Task: estimate the HSE12s result for LaAgMgCd4 in P4/mmm.
Answer: lowest optical phonon at the zone centre (negative if imaginary) 26.12 cm⁻¹

Task: estimate the r2SCAN result for trigonal CoNiCuSn2 in P3m1, trigonal ((11-20) plane strained biaxially by +2%, remaining dimensions unchanged).
Answer: lowest optical phonon at the zone centre (negative if imaginary) 96.39 cm⁻¹

Q: What does vdW-DF2 give for LiCu3 in Pm-3m (+3.6% shear strain between [110] and [001])?
A: The lowest optical phonon at the zone centre (negative if imaginary) is 127.9 cm⁻¹.

Task: estimate the PBEsol result for monoclinic Sr4ZnCdAs4 in Cm, monoclinic.
Answer: lowest optical phonon at the zone centre (negative if imaginary) 70.97 cm⁻¹

Q: What does MACE-MPA-0 (machine-learned potential) give for orthorhombic La2AlPb in Amm2, orthorhombic?
A: The lowest optical phonon at the zone centre (negative if imaginary) is 60.43 cm⁻¹.

Task: estimate the r2SCAN result for rhombohedral Ge6SiC in R3m, rhombohedral.
Answer: lowest optical phonon at the zone centre (negative if imaginary) 59.38 cm⁻¹

Task: estimate the HSE06 result for orthorhombic FeB in Cmcm, orthorhombic ((001) biaxial strain, ε = -1.2%) (remark: doubtful).
Answer: lowest optical phonon at the zone centre (negative if imaginary) 215.4 cm⁻¹

Task: estimate the vdW-DF3-opt1 result for trigonal In2Se in P-3m1, trigonal.
Answer: lowest optical phonon at the zone centre (negative if imaginary) 83.52 cm⁻¹

Q: What does r2SCAN give for chalcopyrite CuInSe2 (at a pressure of 1 GPa)?
A: The lowest optical phonon at the zone centre (negative if imaginary) is 56.36 cm⁻¹, the mean lattice thermal conductivity at 300 K is 7.775 W/(m K), the lattice thermal conductivity across the c axis at 300 K is 7.790 W/(m K), the lattice thermal conductivity along the c axis at 300 K is 7.743 W/(m K) and the mean lattice thermal conductivity at 300 K with a single isotope of each element is 7.825 W/(m K).
Measurements on CuInSe2 (I-42d) at ambient pressure find a thermal conductivity of 0.086 W/(cm K) (273 K) and a thermal conductivity of 3.7 W/(m K) (298 K).

Task: estimate the PET-MAD-S 1.6 (machine-learned potential) result for tetragonal Cs2NaLiSe2 in P-4m2, tetragonal.
Answer: lowest optical phonon at the zone centre (negative if imaginary) 48.23 cm⁻¹

Task: estimate the rev-vdW-DF2 result for trigonal Hf3Se4Te2 in P-3m1, trigonal.
Answer: lowest optical phonon at the zone centre (negative if imaginary) 21.79 cm⁻¹

Task: estimate the Stillinger-Weber (force field) result for orthorhombic Zn4STe3 in Amm2, orthorhombic.
Answer: lowest optical phonon at the zone centre (negative if imaginary) 69.02 cm⁻¹

Q: What does optB88-vdW give for PbZn3Se4 in P-43m (remark: doubtful: the pseudopotential, basis or grid may have caused an error)?
A: The lowest optical phonon at the zone centre (negative if imaginary) is -65.89 cm⁻¹.

Task: estimate the r2SCAN result for rhombohedral Na3AuSe2 in R-3c, rhombohedral.
Answer: lowest optical phonon at the zone centre (negative if imaginary) 50.60 cm⁻¹, mean electronic relative permittivity 4.420, long-wavelength refractive index (mean over directions) 2.103 and birefringence (extraordinary less ordinary index) 0.487

Q: What does SevenNet-0+D3(BJ) (machine-learned potential) give for InGa4P3As2 in R3m (+1.5% uniaxial strain along [11-20])?
A: The lowest optical phonon at the zone centre (negative if imaginary) is 38.62 cm⁻¹.

Task: estimate the PBEsol result for cubic YAlF6 in Fm-3m, cubic ((001) biaxial strain, ε = -1.5%).
Answer: lowest optical phonon at the zone centre (negative if imaginary) -73.72 cm⁻¹, mean electronic relative permittivity 1.976, long-wavelength refractive index (mean over directions) 1.406 and birefringence (extraordinary less ordinary index) 0.002

Task: estimate the EAM (force field) result for rhombohedral Ti2W5 in R-3m, rhombohedral.
Answer: lowest optical phonon at the zone centre (negative if imaginary) 119.3 cm⁻¹

Q: What does MACE-MPA-0 (machine-learned potential) give for InB4NAs4 in R3m (+2.4% biaxial strain in the (10-10) plane, other dimensions held)?
A: The lowest optical phonon at the zone centre (negative if imaginary) is 46.91 cm⁻¹.

Task: estimate the HSE06 result for Heusler HfPd2Sn in Fm-3m, cubic.
Answer: lowest optical phonon at the zone centre (negative if imaginary) 93.72 cm⁻¹

Q: What does r2SCAN give for cubic LaCu4In in F-43m, cubic?
A: The lowest optical phonon at the zone centre (negative if imaginary) is 100.8 cm⁻¹.

Task: estimate the HSE12 result for tetragonal Mg2ScCu3 in P4/mmm, tetragonal.
Answer: lowest optical phonon at the zone centre (negative if imaginary) 93.11 cm⁻¹

Task: estimate the PBEsol result for tetragonal Mg2SnSiN4 in I-42m, tetragonal.
Answer: lowest optical phonon at the zone centre (negative if imaginary) 200.7 cm⁻¹, mean electronic relative permittivity 5.438, long-wavelength refractive index (mean over directions) 2.332 and birefringence (extraordinary less ordinary index) -0.191

Q: What does PBEsol give for NaBiF4 in P4/mmm (remark: doubtful)?
A: The lowest optical phonon at the zone centre (negative if imaginary) is 103.7 cm⁻¹.

Q: What does r2SCAN give for tetragonal BePbGe2P4 in I-4, tetragonal (fixed BeCdGe2P4 cell)?
A: The lowest optical phonon at the zone centre (negative if imaginary) is 29.09 cm⁻¹.

Q: What does HSE06 give for monoclinic CaInO2Cl in C2/m, monoclinic?
A: The lowest optical phonon at the zone centre (negative if imaginary) is 84.73 cm⁻¹.

Q: What does PBEsol give for Hf3Ru2Co in P4/mmm?
A: The lowest optical phonon at the zone centre (negative if imaginary) is 68.94 cm⁻¹.

Q: What does HSE12 give for orthorhombic Ba2SnO4 in Pbam, orthorhombic (fixed Ba2PtO4 cell)?
A: The lowest optical phonon at the zone centre (negative if imaginary) is 68.10 cm⁻¹.

Task: estimate the PBEsol result for orthorhombic Na2SnGeTe4 in Fmm2, orthorhombic.
Answer: lowest optical phonon at the zone centre (negative if imaginary) 14.22 cm⁻¹

Q: What does r2SCAN give for orthorhombic Sr2CdAsSb in Cmc2_1, orthorhombic?
A: The lowest optical phonon at the zone centre (negative if imaginary) is 51.34 cm⁻¹.

Task: estimate the PBEsol result for tetragonal Na2CuTaS4 in I-42m, tetragonal.
Answer: lowest optical phonon at the zone centre (negative if imaginary) 63.78 cm⁻¹, mean electronic relative permittivity 5.805 and long-wavelength refractive index (mean over directions) 2.409

Task: estimate the PET-OMat-S (machine-learned potential) result for trigonal WV3N4 in P3m1, trigonal.
Answer: lowest optical phonon at the zone centre (negative if imaginary) -52.10 cm⁻¹

Q: What does LDA give for monoclinic CdSbP in C2, monoclinic (uniaxial strain ∥ [100]: +0.5%)?
A: The lowest optical phonon at the zone centre (negative if imaginary) is 46.31 cm⁻¹.